{"compound": "monoclinic Pb₅S₂SeTe₂", "space_group": "C2/m", "system": "(010) slab, t_film = 6.5 Å", "method": "HSE", "mean NN distance [Å]": 2.828, "extent of the slab's atomic coordinates along the surface normal [Å]": 4.735, "minimum nearest-neighbour distance [Å]": 2.710}
{"compound": "rhombohedral Fe₆MgGe₄", "space_group": "R-3m", "system": "(0001) slab, t_film = 19.5 Å", "method": "r²SCAN", "mean NN distance [Å]": 2.521, "extent of the slab's atomic coordinates along the surface normal [Å]": 18.85, "minimum nearest-neighbour distance [Å]": 2.472}
{"compound": "orthorhombic TlRbCsSb", "space_group": "Imm2", "system": "(010) slab, t_film = 9.3 Å", "method": "HSE", "mean NN distance [Å]": 3.363, "extent of the slab's atomic coordinates along the surface normal [Å]": 7.988, "minimum nearest-neighbour distance [Å]": 2.969}
{"compound": "Ti2Pt", "space_group": "I4/mmm", "system": "(100) surface, 11.0 Å film", "method": "r²SCAN", "mean NN distance [Å]": 2.657, "extent of the slab's atomic coordinates along the surface normal [Å]": 9.295, "minimum nearest-neighbour distance [Å]": 2.604}
{"compound": "Sc2SnN", "system": "(11-20) film, about 10 Å thick (on the ordered crystal's own axes), with Al for the outermost Sc", "method": "GGA-PBEsol", "mean NN distance [Å]": 2.321, "thickness between the outermost atoms [Å]": 8.131, "nearest-neighbor distance between a substituted site and the rest of the film [Å]": 1.975}
{"compound": "CuSnSb2", "space_group": "I-42d", "system": "(110) surface, 4.3 Å film", "method": "r²SCAN", "mean NN distance [Å]": 2.714, "extent of the slab's atomic coordinates along the surface normal [Å]": 2.333, "minimum nearest-neighbour distance [Å]": 2.601}
{"compound": "hexagonal InPt₂Ba", "space_group": "P6₃/mmc", "system": "(10-10) slab, t_film = 8.0 Å", "method": "r²SCAN", "mean NN distance [Å]": 2.780, "extent of the slab's atomic coordinates along the surface normal [Å]": 6.427, "minimum nearest-neighbour distance [Å]": 2.624}
{"compound": "tetragonal Co₃Fe₄", "space_group": "I4/mmm", "system": "(100) slab, t_film = 5.6 Å", "method": "r²SCAN", "mean NN distance [Å]": 2.370, "extent of the slab's atomic coordinates along the surface normal [Å]": 4.120, "minimum nearest-neighbour distance [Å]": 2.355}
{"compound": "orthorhombic In₆Zr₅Hf", "space_group": "Immm", "system": "(001) slab, t_film = 13.2 Å", "method": "r²SCAN", "mean NN distance [Å]": 3.100, "extent of the slab's atomic coordinates along the surface normal [Å]": 11.26, "minimum nearest-neighbour distance [Å]": 3.057}
{"compound": "Cd3HgSe4", "space_group": "Pmn21", "system": "(010) surface, 14.9 Å film", "method": "HSE", "mean NN distance [Å]": 2.617, "extent of the slab's atomic coordinates along the surface normal [Å]": 13.01, "minimum nearest-neighbour distance [Å]": 2.519}
{"compound": "monoclinic Ga₅PAs₂Sb₂", "space_group": "Cm", "system": "(010) slab, t_film = 4.1 Å", "method": "r²SCAN", "mean NN distance [Å]": 2.404, "extent of the slab's atomic coordinates along the surface normal [Å]": 3.296, "minimum nearest-neighbour distance [Å]": 2.287}
{"compound": "cubic SnVNbTi", "space_group": "F-43m", "system": "(110) slab, t_film = 6.8 Å", "method": "r²SCAN", "remark": "doubtful", "mean NN distance [Å]": 2.768, "extent of the slab's atomic coordinates along the surface normal [Å]": 4.846, "minimum nearest-neighbour distance [Å]": 2.734}
{"compound": "monoclinic Pb₂CaO₂Cl₂", "space_group": "C2/m", "system": "atomically thin sheet, 2-layer stack", "method": "r2SCAN+rVV10", "mean NN distance [Å]": 2.395, "thickness between the outermost atoms [Å]": 10.19, "mean interlayer distance [Å]": 6.418}
{"compound": "NbPtAu", "space_group": "Cmcm", "system": "(001) surface, 4.6 Å film", "method": "r²SCAN", "mean NN distance [Å]": 2.721, "extent of the slab's atomic coordinates along the surface normal [Å]": 2.868, "minimum nearest-neighbour distance [Å]": 2.672}
{"compound": "MgCdSe2", "space_group": "R-3m", "system": "(11-20) surface, 7.9 Å film", "method": "r²SCAN", "mean NN distance [Å]": 2.596, "extent of the slab's atomic coordinates along the surface normal [Å]": 6.239, "minimum nearest-neighbour distance [Å]": 2.541}
{"compound": "hexagonal AgBa₂LiP₂", "space_group": "P-6m2", "system": "(11-20) slab, t_film = 11.1 Å", "method": "HSE", "mean NN distance [Å]": 2.717, "extent of the slab's atomic coordinates along the surface normal [Å]": 9.186, "minimum nearest-neighbour distance [Å]": 2.350}